Computed values

[scalar-relativistic r2SCAN] single gas-phase pair of neutral P and Ag atoms, pair potential normalized to the Coulomb repulsion of the bare nuclei, lowest electronic state obtained (remark: not checked against measurements): Coulomb screening factor for atoms 0.6 Å apart = 0.0442, Coulomb screening factor for atoms 0.7 Å apart = 0.0316, Coulomb screening factor for atoms 0.8 Å apart = 0.0223, Coulomb screening factor for atoms 0.9 Å apart = 0.0151, Coulomb screening factor for atoms 1 Å apart = 0.0103, Coulomb screening factor for atoms 1.1 Å apart = 0.00699
[scalar-relativistic r2SCAN] single gas-phase pair of neutral S and Zr atoms, pair potential normalized to the Coulomb repulsion of the bare nuclei, lowest electronic state obtained (remark: not checked against measurements): Coulomb screening factor for atoms 0.5 Å apart = 0.0658, Coulomb screening factor for atoms 0.6 Å apart = 0.0450, Coulomb screening factor for atoms 0.7 Å apart = 0.0325, Coulomb screening factor for atoms 0.8 Å apart = 0.0241
[scalar-relativistic r2SCAN] single gas-phase pair of neutral Co and Os atoms, pair potential normalized to the Coulomb repulsion of the bare nuclei, lowest electronic state obtained (remark: not checked against measurements): Coulomb screening factor for atoms 0.8 Å apart = 0.0108, Coulomb screening factor for atoms 0.9 Å apart = 0.00702
[scalar-relativistic r2SCAN] single gas-phase pair of neutral Rb and Xe atoms, pair potential normalized to the Coulomb repulsion of the bare nuclei, lowest electronic state obtained (remark: not checked against measurements): Coulomb screening factor for atoms 2.2 Å apart = 0.000515, Coulomb screening factor for atoms 2.4 Å apart = 0.000309, Coulomb screening factor for atoms 2.6 Å apart = 0.000182, Coulomb screening factor for atoms 2.8 Å apart = 0.000105, Coulomb screening factor for atoms 3 Å apart = 6.06e-05, Coulomb screening factor for atoms 3.25 Å apart = 3.04e-05
[scalar-relativistic r2SCAN] single gas-phase pair of neutral Tc and Lu atoms, pair potential normalized to the Coulomb repulsion of the bare nuclei, lowest electronic state obtained (remark: not checked against measurements): Coulomb screening factor for atoms 0.8 Å apart = 0.0107, Coulomb screening factor for atoms 0.9 Å apart = 0.00705, Coulomb screening factor for atoms 1 Å apart = 0.00463
[scalar-relativistic r2SCAN] an isolated pair of neutral Ar atoms, lowest electronic state found, the interaction energy over the bare nuclei's repulsion (remark: this method missed its lab check on noble gases' repulsion below 80 eV): Coulomb screening factor for atoms 1 Å apart = 0.0203, Coulomb screening factor for atoms 1.1 Å apart = 0.0153, Coulomb screening factor for atoms 1.2 Å apart = 0.0120, Coulomb screening factor for atoms 1.3 Å apart = 0.00985, Coulomb screening factor for atoms 1.4 Å apart = 0.00819, Coulomb screening factor for atoms 1.5 Å apart = 0.00663
[scalar-relativistic r2SCAN] single gas-phase pair of neutral Lu and Tl atoms, pair potential normalized to the Coulomb repulsion of the bare nuclei, lowest electronic state obtained (remark: not checked against measurements; lacks spin-orbit coupling, which matters here): Coulomb screening factor for atoms 1.2 Å apart = 0.00191, Coulomb screening factor for atoms 1.3 Å apart = 0.00137, Coulomb screening factor for atoms 1.4 Å apart = 0.000989, Coulomb screening factor for atoms 1.5 Å apart = 0.000716, Coulomb screening factor for atoms 1.6 Å apart = 0.000515, Coulomb screening factor for atoms 1.8 Å apart = 0.000258
[scalar-relativistic r2SCAN] single gas-phase pair of neutral Mg and Ni atoms, pair potential normalized to the Coulomb repulsion of the bare nuclei, lowest electronic state obtained (remark: not checked against measurements): Coulomb screening factor for atoms 0.15 Å apart = 0.350, Coulomb screening factor for atoms 0.2 Å apart = 0.267, Coulomb screening factor for atoms 0.25 Å apart = 0.212, Coulomb screening factor for atoms 0.3 Å apart = 0.168, Coulomb screening factor for atoms 0.35 Å apart = 0.132, Coulomb screening factor for atoms 0.4 Å apart = 0.104
[scalar-relativistic r2SCAN] single gas-phase pair of neutral O and Ne atoms, pair potential normalized to the Coulomb repulsion of the bare nuclei, lowest electronic state obtained (remark: not checked against measurements): Coulomb screening factor for atoms 2.2 Å apart = 0.000191, Coulomb screening factor for atoms 2.4 Å apart = 5.2e-05, Coulomb screening factor for atoms 2.6 Å apart = -2.43e-06
[scalar-relativistic r2SCAN] single gas-phase pair of neutral Kr and Au atoms, pair potential normalized to the Coulomb repulsion of the bare nuclei, lowest electronic state obtained (remark: not checked against measurements): Coulomb screening factor for atoms 2.4 Å apart = 2.43e-05, Coulomb screening factor for atoms 2.6 Å apart = 7.89e-06, Coulomb screening factor for atoms 2.8 Å apart = 5.49e-07, Coulomb screening factor for atoms 3 Å apart = -2.78e-06
[scalar-relativistic r2SCAN] single gas-phase pair of neutral V and Tc atoms, pair potential normalized to the Coulomb repulsion of the bare nuclei, lowest electronic state obtained (remark: not checked against measurements): Coulomb screening factor for atoms 0.25 Å apart = 0.178, Coulomb screening factor for atoms 0.3 Å apart = 0.142, Coulomb screening factor for atoms 0.35 Å apart = 0.110, Coulomb screening factor for atoms 0.4 Å apart = 0.0878, Coulomb screening factor for atoms 0.45 Å apart = 0.0710, Coulomb screening factor for atoms 0.5 Å apart = 0.0579
[scalar-relativistic r2SCAN] an isolated pair of neutral F and Ne atoms, lowest electronic state found, the interaction energy over the bare nuclei's repulsion (remark: not checked against measurements): Coulomb screening factor for atoms 0.07 Å apart = 0.629, Coulomb screening factor for atoms 0.1 Å apart = 0.533, Coulomb screening factor for atoms 0.125 Å apart = 0.468, Coulomb screening factor for atoms 0.15 Å apart = 0.413, Coulomb screening factor for atoms 0.2 Å apart = 0.333, Coulomb screening factor for atoms 0.25 Å apart = 0.273